DFT results

At the r²SCAN+rVV10 level, a (01-12) slab of Al2 C3 N6 (R-3c) shows an E_vac − E_VBM of 6.8 eV.

According to r2SCAN, a (100) slab of Ba1 S4 Y2 (Pnma) has an E_vac − E_VBM of 4.8 eV.

According to r2SCAN, a (01-18) slab of ordered Mg0.75Cd0.25S (R-3m) has an E_vac − E_VBM of 5.6 eV.

At the r²SCAN+rVV10 level, a (100) slab of Cu1 O2 Rb5 S1 (P4/mmm) shows an E_vac − E_VBM of 2.0 eV.

At the r2SCAN level, a (100) slab of As1 Cd1 P1 (Pna2_1) shows an E_vac − E_VBM of 4.8 eV.

According to r2SCAN, a (110) slab of chalcopyrite LiAlTe2 has an E_vac − E_VBM of 6.0 eV.

At the r2SCAN level, a (100) slab of Cd2 Se3 Zn1 (Imm2) shows an E_vac − E_VBM of 5.9 eV.

At the r²SCAN+rVV10 level, a (001) slab of In1 S3 Sb1 (Pnma) shows an E_vac − E_VBM of 6.2 eV.

According to r²SCAN+rVV10, the (110) surface of In2SnS (I-42d) has an E_vac − E_VBM of 4.8 eV.

At the r²SCAN+rVV10 level, a (0001) slab of Ca1 Ge1 Se2 (R-3m) shows an E_vac − E_VBM of 5.1 eV.

According to r2SCAN, a (100) slab of Ba2 S3 (I4_1md) has an E_vac − E_VBM of 4.2 eV.

According to r2SCAN, a (100) slab of xenotime-type LuPO4 has an E_vac − E_VBM of 7.7 eV.

According to r²SCAN+rVV10, the (0001) surface of InSnS3 (P-31m) has an E_vac − E_VBM of 6.0 eV.

At the r²SCAN+rVV10 level, a (110) slab of Ag1 Ga1 Mg2 Te4 (Pmn2_1) shows an E_vac − E_VBM of 5.7 eV.

According to r2SCAN, a (0001) slab of Ge1 In1 Te3 (P-31m) has an E_vac − E_VBM of 5.5 eV.

At the r²SCAN+rVV10 level, the (001) surface of ZnHPO4·H2O (P-1) shows an E_vac − E_VBM of 6.0 eV.